First-principles data

HSE06 hybrid DFT gives GeSe2 (space group I-42d, tetragonal) a median energy of optical excitations of 5.674 eV. HSE12s gives CsLaCdS3 (space group Cmcm, orthorhombic) a median energy of optical excitations of 7.027 eV. LAK gives Ag2SiTeSe2 (space group Cmc21, orthorhombic) a median energy of optical excitations of 4.725 eV. HSE06 hybrid DFT gives K2ScInO4 (space group P-6m2, hexagonal) (2/2 SL) a median energy of optical excitations of 10.45 eV. HSE06 hybrid DFT gives AgCuCdSnS4 (space group I-4, tetragonal) a median energy of optical excitations of 5.486 eV. mTASK gives K6OS2 (space group P-3m1) a median energy of optical excitations of 10.60 eV. DFT (PBEsol) predicts that BaCaMg4Sb4 (space group Cmme) (2 + 2 superlattice) has a median energy of optical excitations of 2.599 eV. HSE06 hybrid DFT gives ordered MgSn0.5Ge0.5O3 (space group Amm2, orthorhombic) (2/2 SL) a median energy of optical excitations of 11.85 eV. TASK predicts that rutile GeO2 has a median energy of optical excitations of 13.09 eV. DSH predicts that Ga2VPO8 (space group P-4, tetragonal) (2/2 SL) has a median energy of optical excitations of 14.08 eV. r2SCAN meta-GGA gives ordered Sr0.5Ca0.5TiO3 (space group P4/mmm, tetragonal) (2/2 SL) a median energy of optical excitations of 6.307 eV. evGW0@PBEsol predicts that chalcopyrite CuBSe2 (space group I-42d) has a median energy of optical excitations of 5.526 eV. DFT (PBEsol) predicts that Cu2GeSSe2 (space group Cmc21, orthorhombic) has a median energy of optical excitations of 2.252 eV. LC-ωPBE gives SrSiO3 (space group Pm-3m) a median energy of optical excitations of 20.29 eV. HSE06 hybrid DFT predicts that Cs2LaScCd2S6 (space group C2/m) (1 + 1 superlattice) has a median energy of optical excitations of 7.041 eV. DFT (PBEsol) gives Rb2CuAuC4 (space group P4/mmm, tetragonal) (3/3 SL) a median energy of optical excitations of 4.416 eV. r²SCAN+D3(BJ) predicts that ordered Sn0.5Ge0.5Se2 (space group I-4, tetragonal) (1/1 SL) has a median energy of optical excitations of 4.917 eV. DD-r²SCANH gives LaYZn2As2O2 (space group P21/m, monoclinic) (2/2 SL) a median energy of optical excitations of 4.950 eV. r2SCAN meta-GGA predicts that TiGeO4 (space group Cmmm, orthorhombic) (1/1 SL) has a median energy of optical excitations of 7.135 eV. r2SCAN meta-GGA gives LiIn2AsS2 (space group I-4m2, tetragonal) a median energy of optical excitations of 5.170 eV. HSE06+D3(BJ) predicts that ordered Cd0.5Hg0.5O (space group P21/c, monoclinic) (2/2 SL) has a median energy of optical excitations of 5.890 eV. HSE12 predicts that CaCdP (space group C2/m, monoclinic) has a median energy of optical excitations of 4.218 eV. DFT (PBEsol) predicts that ordered La2Se1.5S1.5 (space group P-1, triclinic) (2/2 SL) has a median energy of optical excitations of 4.730 eV. GW (G0W0 from HSE06) predicts that GeS2 (space group P42/nmc, tetragonal) has a median energy of optical excitations of 7.965 eV. mTASK gives Ge2STe (space group Pm) a median energy of optical excitations of 3.550 eV. mTASK predicts that K6OSeS (space group P3m1) (1 + 1 superlattice) has a median energy of optical excitations of 10.21 eV. HSE06 hybrid DFT predicts that B2AsP (space group P-4m2) (2 + 2 superlattice) has a median energy of optical excitations of 7.002 eV. HSE06 hybrid DFT gives Ge (space group P43212, tetragonal) a median energy of optical excitations of 2.949 eV. DFT (PBEsol) gives CdCN2 (space group R-3m, rhombohedral) a median energy of optical excitations of 6.619 eV. r2SCAN meta-GGA predicts that ordered Si0.5Ge0.5 (space group P21, monoclinic) (2/2 SL) has a median energy of optical excitations of 2.879 eV. HSE06 hybrid DFT predicts that MgTe (space group Fm-3m, cubic) has a median energy of optical excitations of 5.109 eV. GAM gives ordered Sc0.5In0.5N (space group P-421m, tetragonal) (2/2 SL) a median energy of optical excitations of 5.291 eV.